Simulation summary

tetragonal LiCuGa2Se4 (I-42m, no. 121), -0.5% uniaxial strain along [100] by PET-OMAD-S (machine-learned potential) → strain energy per atom 0.060 meV per atom, uniaxial stress (+ tensile, − compressive) -0.184 GPa
orthorhombic ordered InTe0.5S0.5 (Pmn21, no. 31), +1% uniaxial strain along [001] by LDA (remark: doubtful: it relaxed to a cell whose proportions differ from the given one's by over 8%) → strain energy per atom 0.668 meV per atom, uniaxial stress (+ tensile, − compressive) 0.789 GPa
tetragonal AgCuMgSnTe4 (I-4, no. 82), +2% uniaxial strain along [001], other dimensions held by MACE-MPA-0 (machine-learned potential) → strain energy per atom 1.837 meV per atom, uniaxial stress (+ tensile, − compressive) 0.893 GPa
trigonal HfSSe (P3m1, no. 156), +2% biaxial strain in the (0001) plane by r²SCAN+D3(BJ) → strain energy per atom 9.228 meV per atom, half-trace of the in-plane stress tensor (compression negative) 3.011 GPa
rhombohedral ordered AlP0.75As0.25 (R3m, no. 160), -1.5% biaxial strain in the (0001) plane, other dimensions held by r²SCAN → strain energy per atom 6.684 meV per atom, half-trace of the in-plane stress tensor (compression negative) -3.481 GPa
monoclinic ordered WSe0.5STe0.5 (Cm, no. 8), -1% uniaxial strain along [001] by r²SCAN+rVV10 → strain energy per atom 1.277 meV per atom, uniaxial stress (+ tensile, − compressive) -1.990 GPa
tetragonal Al3P2Sb (I-4m2, no. 119), +2% uniaxial strain along [001], other dimensions held by GGA-PBEsol → strain energy per atom 2.913 meV per atom, uniaxial stress (+ tensile, − compressive) 2.073 GPa
tetragonal CdZn2S3 (I-4m2, no. 119), +1.5% biaxial strain in the (001) plane by Stillinger-Weber (force field) → strain energy per atom 3.713 meV per atom, half-trace of the in-plane stress tensor (compression negative) 1.843 GPa
hexagonal YFI2 (P63/mmc, no. 194), +3% biaxial strain in the (11-20) plane by rVV10 → strain energy per atom 7.756 meV per atom, half-trace of the in-plane stress tensor (compression negative) 1.329 GPa
rhombohedral ordered AlP0.6As0.4 (R3m, no. 160), -1.2% biaxial strain in the (0001) plane by r²SCAN → strain energy per atom 3.790 meV per atom, half-trace of the in-plane stress tensor (compression negative) -2.388 GPa
trigonal ScGaAlN3 (P3m1, no. 156), -0.5% uniaxial strain along [1-100] by GGA-PBEsol → strain energy per atom 0.318 meV per atom, uniaxial stress (+ tensile, − compressive) -1.944 GPa
cubic ZrPtSn (F-43m, no. 216), -1.5% uniaxial strain along [001] by r²SCAN → strain energy per atom 2.521 meV per atom, uniaxial stress (+ tensile, − compressive) -2.504 GPa
monoclinic lithium orthotantalate (C2/m, no. 12), -1% biaxial strain in the (001) plane by MACE-MPA-0 (machine-learned potential) → strain energy per atom 1.290 meV per atom, half-trace of the in-plane stress tensor (compression negative) -2.185 GPa
rhombohedral ordered Mg0.5Zn0.5Se (R3m, no. 160), -3.6% biaxial strain in the (0001) plane by GGA-PBEsol → strain energy per atom 22.11 meV per atom, half-trace of the in-plane stress tensor (compression negative) -4.019 GPa
monoclinic ordered In1.5Al0.5S3 (Cm, no. 8), +2.4% shear strain between [100] and [010] by r²SCAN+D3(BJ) (remark: doubtful: the cells may differ in a second way, such as a distortion that only some of them made, so their differences needn't come from the stated change) → strain energy per atom 0.183 meV per atom, shear stress 0.553 GPa
Al2ZrO5 (Cmcm), -1% biaxial strain in the (001) plane by rigid-ion Morse (force field) → strain energy per atom 2.455 meV per atom, half-trace of the in-plane stress tensor (compression negative) -3.540 GPa
cubic CsK3AuCl3 (Pm-3m, no. 221), -3% biaxial strain in the (111) plane by PET-OMat-S (machine-learned potential) → strain energy per atom 4.297 meV per atom, half-trace of the in-plane stress tensor (compression negative) -0.617 GPa
tetragonal La2Zn2AsSbO2 (P4mm, no. 99), +0.8% biaxial strain in the (001) plane by GGA-PBEsol → strain energy per atom 1.167 meV per atom, half-trace of the in-plane stress tensor (compression negative) 1.174 GPa
tetragonal zinc aluminum selenide (P-42m, no. 111), +1.5% uniaxial strain along [110], other dimensions held by LDA → strain energy per atom 1.718 meV per atom, uniaxial stress (+ tensile, − compressive) 1.601 GPa
monoclinic strontium pyrophosphate (C2/m, no. 12), +2.25% shear strain between [001] and [010] by r²SCAN+D4 → strain energy per atom 0.674 meV per atom, shear stress 0.659 GPa
InGaAl2P2Sb2 (P2), +2.4% biaxial strain in the (001) plane, other dimensions held by r²SCAN → strain energy per atom 12.86 meV per atom, half-trace of the in-plane stress tensor (compression negative) 3.148 GPa
CaO2 (C2/c), +2% uniaxial strain along [010] by r²SCAN+D4 → strain energy per atom 2.032 meV per atom, uniaxial stress (+ tensile, − compressive) 2.663 GPa
trigonal In5GaP5As (P3m1, no. 156), -1% biaxial strain in the (11-20) plane by r²SCAN+SOC → strain energy per atom 2.211 meV per atom, half-trace of the in-plane stress tensor (compression negative) -1.405 GPa
monoclinic gallium niobate (C2/m, no. 12), +1.5% biaxial strain in the (010) plane by r²SCAN+rVV10 → strain energy per atom 5.308 meV per atom, half-trace of the in-plane stress tensor (compression negative) 4.442 GPa